When polar orthorhombic (Pca21) Hf0.5Zr0.5O2 with Y on 6.25% of the cation sites and compensating vacancies on 1.56% of the O sites ((001) film at +1% biaxial strain, one quasi-random Hf15Zr15Y2O63 cell, uniform polarization reversal with oxygen crossing the cation planes, through Pbcm) is calculated with PBEsol (remark: not checked against measurements), the switching barrier is 152.8 meV per formula unit, the energy of the reversed state relative to the start, with the dopants left in place is 3.6 meV per formula unit and the spontaneous polarization (half the charge switched along c) is 67.3 μC/cm². When GaN (wurtzite), Gd content 8.33% of cation sites ((0001) film at -2% biaxial strain, one quasi-random Ga44Gd4N48 cell, uniform polarization reversal through the layered hexagonal structure) is calculated with r²SCAN (remark: not checked against measurements), the switching barrier is 571.2 meV per formula unit and the energy of the reversed state relative to the start, with the dopants left in place is 0.4 meV per formula unit.